First-principles data

Compound & Symmetry & Theory & Remark & E$_{f}$ [eV/atom] \\
\hline
BiKSe$_{2}$ & P4/mbm, No. 127 & PBEsol & - & -0.50 \\
Co$_{5}$W & Cmmm, No. 65 & PBEsol & - & 0.00 \\
Fe3Te4 & C2/m & WC & not the ground state; doubtful: it includes the strain energy of another functional's geometry & -0.09 \\
Ga$_{2}$In & I4/mmm, No. 139 & RPA@r2SCAN & - & 0.09 \\
C$_{14}$H$_{12}$Ag$_{2}$F$_{6}$N$_{4}$S$_{4}$ & P$\bar{1}$, No. 2 & rVV10 & - & -0.37 \\
RbTl3I4 & Cmmm & vdW-DF3-opt1 & - & -1.08 \\
OPtS$_{2}$Sr & Cmcm, No. 63 & PBEsol & - & -1.07 \\
Ge$_{2}$S$_{3}$Te & P3m1, No. 156 & rev-vdW-DF2 & - & -0.22 \\
FGaS & Amm2, No. 38 & r2SCAN+D3(BJ) & doubtful: it relaxed to a cell whose proportions differ from the given one's by over 8% & -1.45 \\
Ge$_{2}$In$_{2}$NY$_{2}$ & I4/mmm, No. 139 & optB88-vdW & doubtful: it includes the strain energy of another functional's geometry & -0.44 \\
AlIn$_{5}$N$_{3}$Sb$_{3}$ & P3m1, No. 156 & MS-B86bl & doubtful: it includes the strain energy of another functional's geometry & 0.24 \\
V2Fe & P-3m1 & RPA@PBEsol & doubtful: it includes the strain energy of another functional's geometry & -0.15 \\